First-principles data

We ran PBE+D3(BJ) on a sheet of MgI2 (two layers, parallel, I over Mg) and found that its electron affinity is 2.88 eV.

When a free-standing 2D crystal of CdCl2 (two layers, turned 180°, Cl over a deeper Cl) is calculated with PBEsol+D3, the electron affinity is 4.39 eV.

When a sheet of MoSSe (two layers, turned 180°, S over a hollow) is calculated with vdW-DF-C09 (remark: doubtful), the electron affinity is 3.79 eV.

When a free-standing 2D crystal of GaS (two layers, turned 180°, S over Ga) is calculated with PBE+D3(BJ), the electron affinity is 3.84 eV.

When a free-standing 2D crystal of MoS2 (two layers, parallel, S over S) is calculated with r²SCAN+rVV10, the electron affinity is 4.23 eV.

We ran PBEsol+D3(BJ) on a free-standing 2D crystal of ordered In0.5Ga0.5Te (two layers, turned 180°, Te over Te) (remark: doubtful) and found that its electron affinity is 3.83 eV.

We ran LDA on a free-standing 2D crystal of ordered In0.5Ga0.5S (two layers, turned 180°, S over In) (remark: doubtful) and found that its electron affinity is 5.12 eV.

When a free-standing 2D crystal of GaSe (two layers, turned 180°, Se over a hollow) is calculated with HSE06, the electron affinity is 3.60 eV.